{"formula": "bare AlN(10-10)", "case": "Hf atom (bonded to 4 Cl, and to 2 N of the surface) of intact adsorbed HfCl4, coverage 1.08 per nm²", "xc": "r2SCAN+rVV10", "shortest bond length Hf-Cl [Å]": 2.60, "longest bond length Hf-Cl [Å]": 2.65, "bond length Hf-N (to the surface) [Å]": 2.08, "height above the adsorbate-free surface's top heavy atom [Å]": 1.5}
{"formula": "bare Si(111), with adatoms and rest atoms (2×2)", "case": "Hf atom (in Cl3Hf; bonded to 3 Cl, and to 2 Si of the surface) of reacted HfCl4 (split into Cl3Hf (on Si) and Cl (on Si)), coverage 0.65 per nm²", "xc": "r2SCAN+rVV10", "remark": "the real surface's full reconstruction is left out; other products may be lower", "shortest bond length Hf-Cl [Å]": 2.30, "longest bond length Hf-Cl [Å]": 2.37, "shortest bond length Hf-Si (to the surface) [Å]": 2.72, "longest bond length Hf-Si (to the surface) [Å]": 2.83, "height above the adsorbate-free surface's top heavy atom [Å]": 1.7}
{"formula": "pristine α-Al2O3(0001)", "case": "Hf atom (in Cl3Hf; bonded to 3 Cl, and to 3 O of the surface) of the adsorbed product of the step HfCl4 → HfCl3* + Cl*, surface concentration Γ = 0.73 nm⁻²", "xc": "r2SCAN+rVV10", "remark": "the product may have lower forms", "shortest bond length Hf-Cl [Å]": 2.32, "longest bond length Hf-Cl [Å]": 2.67, "shortest bond length Hf-O (to the surface) [Å]": 2.01, "longest bond length Hf-O (to the surface) [Å]": 2.20, "height above the adsorbate-free surface's top heavy atom [Å]": 1.4}
{"formula": "α-quartz SiO2(10-10) with 7.6 vicinal silanols per nm²", "case": "Hf atom (in Cl3Hf; bonded to 3 Cl, and to 3 O of the surface) of the adsorbed product of the step O-H* + HfCl4 → O-HfCl3* + HCl, surface concentration Γ = 0.76 nm⁻²", "xc": "r2SCAN+rVV10", "remark": "the product may have lower forms", "shortest bond length Hf-Cl [Å]": 2.33, "longest bond length Hf-Cl [Å]": 2.42, "shortest bond length Hf-O (to the surface) [Å]": 1.94, "longest bond length Hf-O (to the surface) [Å]": 2.55, "height above the adsorbate-free surface's top heavy atom [Å]": 1.1}
{"formula": "(111)-oriented TiN with O on every N site of the next growth layer and H attached to one of every three such O atoms", "case": "Hf atom (in Cl3Hf; bonded to 3 Cl, and to 3 O of the surface) of the adsorbed product of the step O-H* + HfCl4 → O-HfCl3* + HCl, surface concentration Γ = 1.08 nm⁻²", "xc": "r2SCAN+rVV10", "remark": "an idealized termination; the product may have lower forms", "shortest bond length Hf-Cl [Å]": 2.34, "longest bond length Hf-Cl [Å]": 2.42, "shortest bond length Hf-O (to the surface) [Å]": 2.18, "longest bond length Hf-O (to the surface) [Å]": 2.24, "height above the adsorbate-free surface's top heavy atom [Å]": 1.5}
{"formula": "bare Ge(100) in the p(2×2) buckled-dimer reconstruction", "case": "Hf atom (bonded to 4 Cl, and to Ge of the surface) of intact adsorbed HfCl4, surface concentration Γ = 0.78 nm⁻²", "xc": "r2SCAN+rVV10", "shortest bond length Hf-Cl [Å]": 2.30, "longest bond length Hf-Cl [Å]": 2.48, "bond length Hf-Ge (to the surface) [Å]": 2.72, "height above the adsorbate-free surface's top heavy atom [Å]": 1.9}
{"formula": "hydroxylated monoclinic ZrO2(-111), with 4.5 bridging OH per nm²", "case": "Hf atom (in Cl3Hf; bonded to 3 Cl, and to 3 O of the surface) of the adsorbed product of the step O-H* + HfCl4 → O-HfCl3* + HCl, coverage 0.75 per nm²", "xc": "r2SCAN+rVV10", "remark": "the product may have lower forms", "shortest bond length Hf-Cl [Å]": 2.38, "longest bond length Hf-Cl [Å]": 2.63, "shortest bond length Hf-O (to the surface) [Å]": 2.00, "longest bond length Hf-O (to the surface) [Å]": 2.13, "height above the adsorbate-free surface's top heavy atom [Å]": 0.8}
{"formula": "GaN(10-10) (clean surface)", "case": "Hf atom (in Cl3Hf; bonded to 3 Cl, and to 2 N and Ga of the surface) of the adsorbed product of the step HfCl4 → HfCl3* + Cl*, surface concentration Γ = 1.01 nm⁻²", "xc": "r2SCAN+rVV10", "remark": "the product may have lower forms", "shortest bond length Hf-Cl [Å]": 2.31, "longest bond length Hf-Cl [Å]": 2.53, "shortest bond length Hf-N (to the surface) [Å]": 2.12, "longest bond length Hf-N (to the surface) [Å]": 2.13, "bond length Hf-Ga (to the surface) [Å]": 2.67, "height above the adsorbate-free surface's top heavy atom [Å]": 1.5}
{"formula": "clean CoSi2(111) surface with Si–Co–Si trilayer termination", "case": "Hf atom (bonded to 4 Cl, and to Co and 2 Si of the surface) of intact adsorbed HfCl4, surface concentration Γ = 0.91 nm⁻²", "xc": "r2SCAN+rVV10", "remark": "at best metastable, as a reacted form is lower", "shortest bond length Hf-Cl [Å]": 2.32, "longest bond length Hf-Cl [Å]": 2.53, "bond length Hf-Co (to the surface) [Å]": 2.63, "shortest bond length Hf-Si (to the surface) [Å]": 2.99, "longest bond length Hf-Si (to the surface) [Å]": 3.00, "height above the adsorbate-free surface's top heavy atom [Å]": 2.2}
{"formula": "clean (111) surface of aluminum", "case": "Hf atom (in Cl3Hf; bonded to 3 Cl, and to 3 Al of the surface) of the adsorbed product of the step HfCl4 → HfCl3* + Cl*, surface concentration Γ = 0.91 nm⁻²", "xc": "r2SCAN+rVV10", "remark": "the product may have lower forms", "shortest bond length Hf-Cl [Å]": 2.33, "longest bond length Hf-Cl [Å]": 2.34, "shortest bond length Hf-Al (to the surface) [Å]": 2.97, "longest bond length Hf-Al (to the surface) [Å]": 3.02, "height above the adsorbate-free surface's top heavy atom [Å]": 2.5}
{"formula": "bare cubic TaN(100), distorted", "case": "Hf atom (bonded to 4 Cl, and to N of the surface) of intact adsorbed HfCl4, coverage 0.65 per nm²", "xc": "r2SCAN+rVV10", "remark": "the thin slab distorts; the surface is metastable, as it has a lower form", "shortest bond length Hf-Cl [Å]": 2.47, "longest bond length Hf-Cl [Å]": 2.51, "bond length Hf-N (to the surface) [Å]": 2.07, "height above the adsorbate-free surface's top heavy atom [Å]": 1.5}
{"formula": "hydroxylated MgO(111), with 13.1 bridging OH per nm²", "case": "Hf atom (in Cl3Hf; bonded to 3 Cl, and to 3 O of the surface) of the adsorbed product of the step O-H* + HfCl4 → O-HfCl3* + HCl, coverage 1.09 per nm²", "xc": "r2SCAN+rVV10", "remark": "the product may have lower forms", "shortest bond length Hf-Cl [Å]": 2.41, "longest bond length Hf-Cl [Å]": 2.52, "shortest bond length Hf-O (to the surface) [Å]": 1.93, "longest bond length Hf-O (to the surface) [Å]": 2.25, "height above the adsorbate-free surface's top heavy atom [Å]": 1.6}